{"compound": "one N atom replacing one O atom in a-InGaZnO4 cooled at a rate of 270 K ps⁻¹", "system": "at an O position whose bonds measured 1.87 and 1.98 Å to Zn and 2.08 and 2.22 Å to In before the defect was created", "method": "HSE06 hybrid DFT", "remark": "a learned potential made the glass; not checked against measurements, and a related check on crystals missed; one site in one model; includes a lasting rearrangement of the glass", "transition level above valence band (+1/-1) [eV]": 1.63}
{"compound": "an extra Ni atom in hydrogenated amorphous silicon nitride (SiN:H) with 20% H", "system": "mean over cells' lowest sites", "method": "DD-PBE0 on r²SCAN geometries", "remark": "not checked against measurements; the glass is a bond-switching model; the guest binds to a flaw of the glass in some cells; charge or spin leaves the guest in some cells", "transition level above valence band (+3/+2) [eV]": 0.08}
{"compound": "aluminium nitride", "system": "pair made of a germanium dopant on an aluminum site and a silicon dopant on an aluminum site, most stable configuration of each charge state", "method": "HSE06 hybrid DFT", "remark": "the pair may not be bound; its two charges lie on unlike sites or axes; not checked against measurements", "transition level above valence band (+2/0) [eV]": 4.10, "pressure coefficient of the transition level's height above the valence band (+2/0) [meV/GPa]": 22, "pressure coefficient of the transition level's depth below the conduction band (+2/0) [meV/GPa]": 21}
{"compound": "β-trisilicon tetranitride", "space_group": "P6_3/m, hexagonal", "system": "germanium dopant on a silicon site, total magnetic moment 1 μB for q = -1 and 0 μB for q = -2", "method": "HSE06 hybrid DFT", "remark": "one charge is never the lowest (negative U); it has rearranged away from the named sites", "transition level above valence band (-1/-2) [eV]": 3.83, "transition level below conduction band (-1/-2) [eV]": 1.94}
{"compound": "4H-carborundum", "system": "indium dopant on a carbon site, lattice site of multiplicity 2 and Wyckoff letter b, bonded to 4 Si, bond lengths averaging 1.88 Å", "method": "DD-RSH-CAM", "remark": "this method missed its lab check", "transition level above valence band (+4/+3) [eV]": 0.38, "transition level below conduction band (+4/+3) [eV]": 2.96, "transition level above valence band (+3/+2) [eV]": 0.62, "transition level below conduction band (+3/+2) [eV]": 2.72, "transition level above valence band (+2/+1) [eV]": 1.17, "transition level below conduction band (+2/+1) [eV]": 2.17}
{"compound": "cubic diamond (carbon)", "system": "molybdenum at a substitutional site", "method": "DD-RSH-CAM", "remark": "less sure for a partly filled d or f shell; a charge may not be stable", "transition level above valence band (+2/+1) [eV]": 0.27, "transition level below conduction band (+2/+1) [eV]": 5.28}
{"compound": "indium monophosphide", "system": "silicon interstitial defect", "method": "HSE06 hybrid DFT", "remark": "a lower state may be missing; the guest may have taken a host atom's site; this method missed its lab check", "transition level above valence band (+2/0) [eV]": 1.29, "transition level below conduction band (+2/0) [eV]": 0.13}
{"compound": "h-boron nitride", "system": "bromine dopant on a nitrogen site", "method": "r²SCAN+rVV10 with HSE06 band edges", "remark": "an unsure finite-size correction; the host's gap may be too narrow", "transition level above valence band (+2/+1) [eV]": 1.91, "transition level below conduction band (+2/+1) [eV]": 3.60}
{"compound": "gallium monophosphide", "system": "pair made of a silicon dopant on a gallium site and a vacant phosphorus site, most stable configuration of each charge state", "method": "DD-r²SCAN", "remark": "the pair may not be bound; not checked against measurements", "transition level above valence band (+2/0) [eV]": 0.85, "pressure coefficient of the transition level's height above the valence band (+2/0) [meV/GPa]": -50, "pressure coefficient of the transition level's depth below the conduction band (+2/0) [meV/GPa]": 32}
{"compound": "hydrogen ad-atom on a free-standing MoSi2N4 sheet one layer thick", "method": "r²SCAN+rVV10", "remark": "such values missed their lab check", "transition level above valence band (+1/-1) [eV]": 1.01, "transition level below conduction band (+1/-1) [eV]": 0.89, "transition level relative to the vacuum level (+1/-1) [eV]": -4.46}
{"compound": "α-quartz germanium(IV) oxide", "space_group": "P3_121, trigonal", "system": "ruthenium interstitial defect", "method": "HSE06 hybrid DFT", "remark": "a lower state may be missing; less sure for a partly filled d or f shell; the host's gap may be too narrow; this method missed its lab check", "transition level above valence band (+3/+2) [eV]": 2.15, "transition level below conduction band (+3/+2) [eV]": 3.70}
{"compound": "extra Al atom in borosilicate glass with four B to 15 Si", "system": "averaged over the lowest-energy site in each cell", "method": "HSE06 on r²SCAN geometries", "remark": "not checked against measurements; the glass is a bond-switching model", "transition level above valence band (+3/+1) [eV]": 2.35, "transition level above valence band (+1/0) [eV]": 4.80}